DFT results

Q: What does HSE06 give for the N-F pair (N_{O}–F_{O}) in theta-Al2O3 (charge -1, spin 1/2, on the O site with 3 Al at a mean 1.83 Å and the O site with 4 Al at a mean 1.93 Å, about C1 symmetry, nucleus: Al with 3 O at 1.77 to 1.80 Å and 1 F at 1.82 Å, with the most spin) (remark: this charge is never the stable one; the isotropic part lacks core polarization)?
A: The ²⁷Al isotropic hyperfine coupling constant is 488 MHz and the b(²⁷Al) = (A∥ − A_iso)/2 is 23.8 MHz.

Task: estimate the r²SCAN on HSE06 geometries result for the Zr-Si pair (Zr_{Al}–Si_{Al}) in 2H-AlN (charge 0, spin 1, about C1 symmetry, nucleus: Al with 4 N at 1.84 to 1.91 Å, 3.19 Å from the atom with the most spin) (remark: the isotropic part lacks core polarization).
Answer: ²⁷Al isotropic hyperfine coupling constant 6.80 MHz and b(²⁷Al) = (A∥ − A_iso)/2 0.47 MHz